rev-vdW-DF2 run on Bi3SbS2Se4 (Cm) finished: average volume per atom = 27.5 Å3/atom